crystal & symmetry & case & functional & remark & result & measured \\
\hline
hexagonal RuBr$_3$ & P6$_3$/mcm & neutral vacancy on the Ru sublattice, 24-atom cell & PBE+D3(BJ) & doubtful & DOS near E$_F$ (about ±0.4 eV) 0.842 states/eV per atom & - \\
rhombohedral BiSbSe$_3$ & R3m & two-dimensional structure, 1 layer & revPBE+D3(BJ) & - & calculated lowest direct bandgap 1.098 eV & - \\
C15 Pt$_2$Ca & Fd-3m & Hf on the Ca site, 1 in 8 & PBE & - & ΔE$_{sub}$ 1.00 eV & - \\
monoclinic NbTaAs$_4$ & Cm & (010)-oriented surface, 10.1 Å film & r2SCAN & - & surface energy per unit area 1.69 J/m^2 & - \\
monoclinic TiHfO$_4$ & C2/m & (001)-oriented surface, 19.4 Å film & r2SCAN & - & surface energy per unit area 0.68 J/m^2 & - \\
anatase-type ZrO$_2$ & I4$_1$/amd & (110)-oriented surface, 7.1 Å film & rigid-ion Morse (force field) & - & surface energy per unit area 2.67 J/m^2 & ZrO2 (monoclinic, P21/c): mean surface energy = 1.9 J/m² (surface enthalpy, derived from experimental data) \\
rhombohedral Al$_3$CuHf$_2$ & R-3m & neutral vacancy on the Al sublattice, 24-atom cell, from the pure elements & PET-OMat-S (machine-learned potential) & - & formation enthalpy 2.50 eV & - \\
alpha-quartz SiO$_2$ & P3$_2$21 & Ga on the Si site, 1 in 9 & r2SCAN & - & cell length a 4.972 Å; cell parameter along the c axis 5.444 Å; mean dopant-site bond length (CN = 4) 1.808 Å; relative change in mean atomic volume 3.434 % & - \\
trigonal GaInPSb & P3m1 & (11-20)-oriented surface, 6.3 Å film & PBE & - & calculated energy gap 0.68 eV & - \\
monoclinic Zn$_2$Na$_2$S$_3$ & P2$_1$/c & (010)-oriented surface, 7.1 Å film & PBE & - & valence band maximum below the vacuum level 4.82 eV & - \\
tetragonal ZrHfSi$_2$O$_8$ & I-4m2 & neutral vacancy on the O sublattice (site 1 of 2), 36-atom cell, from the pure elements & PBEsol & - & formation enthalpy 5.78 eV & - \\
trigonal NbTiCN & P3m1 & vanadium on the Ti site, 1 in 9 & PBE & - & DOS near E$_F$ (about ±0.4 eV) 0.332 states/eV per atom & - \\
MoRh & P-6m2 & - & PET-OMat-S (machine-learned potential) & - & enthalpy of formation -0.10 eV/atom & - \\
tetragonal NbTa$_2$C$_3$ & I4/mmm & (001)-oriented surface, 13.3 Å film & PBEsol & - & average nearest-neighbor distance 2.169 Å; film thickness measured between the outermost atomic centers 11.27 Å; smallest interatomic separation 2.064 Å & - \\
orthorhombic PdTiSi$_2$ & Pmc2$_1$ & (110)-oriented surface, 8.8 Å film & MS2 & - & calculated energy gap 0.00 eV & - \\
RhCo2 & Immm & (010) surface, 3.6 Å film & LDA & - & net magnetic moment μ 1.49 μB/atom & - \\
LiRuGa4 & P4/mmm & neutral Li vacancy, 24-atom cell, from the pure elements & PBE & - & formation enthalpy 0.96 eV & - \\
cubic PbSn$_3$Pt$_4$Ti$_4$ & P-43m & - & PBE & - & effective mass of electrons 0.60 m_0 & - \\
tetragonal Al$_4$Co$_3$Pt & P4/mmm & - & revPBE & - & DOS near E$_F$ (about ±0.4 eV) 0.427 states/eV per atom & - \\
rhombohedral AlNi & R-3m & (10-10)-oriented surface, 7.1 Å film & r2SCAN+rVV10 & - & surface energy per unit area 1.81 J/m^2 & - \\
trigonal Al$_3$P$_2$As & P3m1 & (11-20)-oriented surface, 9.8 Å film & r2SCAN & - & valence band maximum below the vacuum level 5.83 eV & - \\
LuGa2AlO6 & R3 & Zn substituting for Al, 1 in 4 & r2SCAN & - & net spin magnetic moment per cell 1 Bohr magnetons; largest atomic spin magnetic moment 0.114 Bohr magnetons & - \\
tetragonal NbSiAs & P4/nmm & (100)-oriented surface, 5.2 Å film & PET-MAD-S 1.6 (machine-learned potential) & - & surface energy per unit area 2.10 J/m^2 & - \\
hexagonal ZrN & P6$_3$/mmc & - & revPBE & - & DOS near E$_F$ (about ±0.4 eV) 0.272 states/eV per atom & - \\